Simulation summary

compound, space group, case, theory, remark, result
alpha-gallium(III) nitride, -, "oxygen interstitial, μ_tot(q = -1) = 1 μB, μ_tot(q = -2) = 0 μB, q = -2 in a metastable atomic configuration", DFT-HSE06, one charge is never the lowest (negative U), configuration coordinate displacement ΔQ for the -1/-2 transition 2.88 amu^½ Å; maximum ionic displacement between the -1 and -2 charge states 0.42 Å
α-aluminium oxide, -, "chromium replacing aluminum, total magnetic moment 3 μB for q = 0 and 4 μB for q = -1", DD-r2SCAN, -, configuration coordinate displacement ΔQ for the 0/-1 transition 1.68 amu^½ Å; maximum ionic displacement between the 0 and -1 charge states 0.16 Å
β-silicon nitride, -, "germanium replacing nitrogen, N sublattice position coordinated by 3 Si atoms, mean separation 1.74 Å, total spin magnetization 1 μB (charge state 0), 0 μB (charge state -1), metastable state of the 0 defect", HISS, one charge is never the lowest (negative U); it has rearranged away from the named sites, configuration coordinate displacement ΔQ for the 0/-1 transition 6.49 amu^½ Å; maximum ionic displacement between the 0 and -1 charge states 0.71 Å
monoclinic hafnium dioxide, -, "tantalum interstitial, total magnetic moment 0 μB for q = +1 and 1 μB for q = 0", DFT-r2SCAN, -, configuration coordinate displacement ΔQ for the +1/0 transition 5.73 amu^½ Å; maximum ionic displacement between the +1 and 0 charge states 0.44 Å
α-quartz silicon dioxide, "P3221, trigonal", "tellurium replacing oxygen, μ_tot(q = +2) = 2 μB, μ_tot(q = +1) = 1 μB, q = +1 in a metastable atomic configuration", DFT-HSE06, -, configuration coordinate displacement ΔQ for the +2/+1 transition 3.41 amu^½ Å; maximum ionic displacement between the +2 and +1 charge states 0.24 Å
InGaZnO4, P2/m, "vacancy of Ga next to interstitial H, with its cations ordered, net spin 1 μB at charge -1 and 0 μB at charge -2", DFT-HSE06, one charge is never the lowest (negative U), configuration coordinate displacement ΔQ for the -1/-2 transition 3.35 amu^½ Å; maximum ionic displacement between the -1 and -2 charge states 0.19 Å
β-Ga2O3, C2/m, "Cu on Ga's site, on the Ga site with 6 O neighbours at a mean 2.00 Å, net spin 3 μB at charge +1 and 2 μB at charge 0", DFT-HSE06, -, configuration coordinate displacement ΔQ for the +1/0 transition 2.26 amu^½ Å; maximum ionic displacement between the +1 and 0 charge states 0.25 Å
diamond-cubic Ge, Fd-3m, "Fe on Ge's site, net spin 5 μB at charge -1 and 4 μB at charge -2", DD-r2SCAN, -, configuration coordinate displacement ΔQ for the -1/-2 transition 1.02 amu^½ Å; maximum ionic displacement between the -1 and -2 charge states 0.03 Å
ordered Hf0.5Zr0.5O2, "Pc, monoclinic", "tungsten replacing hafnium, total magnetic moment 2 μB for q = 0 and 3 μB for q = -1", HISS, -, configuration coordinate displacement ΔQ for the 0/-1 transition 4.19 amu^½ Å; maximum ionic displacement between the 0 and -1 charge states 0.31 Å
V_O near the a-Al2O3/a-InGaZnO4 interface, -, "a-Al2O3 side, 4.2 Å from interface 2, site with 3 Al nearest neighbors", DFT-HSE06, one site in one model; one charge is only metastable; not converged with the cell's size; a lower structure may be missing; this method missed its lab check; includes rebonding, configuration coordinate displacement ΔQ for the +2/0 transition 17.9 amu^½ Å
diamond cubic silicon, "Fd-3m, cubic", "substitutional carbon atom complexed with the hydrogen interstitial, total magnetic moment 1 μB for q = 0 and 0 μB for q = -1", DFT-r2SCAN, one charge would lose its carrier to a band, configuration coordinate displacement ΔQ for the 0/-1 transition 1.07 amu^½ Å; maximum ionic displacement between the 0 and -1 charge states 0.14 Å
4H-silicon carbide, -, "rhenium replacing silicon, hexagonal Si site, spin moment 1 μB in charge state 0 and 0 μB in charge state -1", DFT-HSE06, -, configuration coordinate displacement ΔQ for the 0/-1 transition 0.88 amu^½ Å; maximum ionic displacement between the 0 and -1 charge states 0.07 Å
bixbyite indium sesquioxide, -, "aluminum replacing indium, In sublattice position coordinated by 6 O atoms, mean separation 2.18 Å, total spin magnetization 1 μB (charge state +1), 0 μB (charge state 0), metastable state of the +1 defect", DD-r2SCAN, -, configuration coordinate displacement ΔQ for the +1/0 transition 3.05 amu^½ Å; maximum ionic displacement between the +1 and 0 charge states 0.22 Å
V_O near the interfaces of a HfO2/SiO2 bilayer on Si(001), -, "in amorphous HfO2, 3.5 Å from the first SiO2/HfO2 interface (interface 2), site coordinated by 3 Hf", DFT-HSE06, one site in one model; one charge is only metastable; the defect moves or rebonds away from this site; a nearby site is lower; a lower state of another sort isn't counted; a lower structure may be missing; this method missed its lab check; includes rebonding, configuration coordinate displacement ΔQ for the +2/+1 transition 17.9 amu^½ Å
wurtzite zinc(II) oxide, "P63mc, hexagonal", "nitrogen replacing oxygen, total magnetic moment 1 μB for q = 0 and 0 μB for q = -1", DFT-HSE06, this level is far from its measurements, configuration coordinate displacement ΔQ for the 0/-1 transition 2.41 amu^½ Å; maximum ionic displacement between the 0 and -1 charge states 0.13 Å
interstitial H atom in the vicinity of the a-ZrO2/a-Al2O3 interface, -, "within amorphous ZrO2, 2.8 Å off interface 1, attached to 1 O in charge state q = +1, to 2 Zr in charge state q = -1", DFT-HSE06, one site in one model; its depth differs with its charge; this method missed its lab check; includes rebonding, configuration coordinate displacement ΔQ for the +1/-1 transition 9.5 amu^½ Å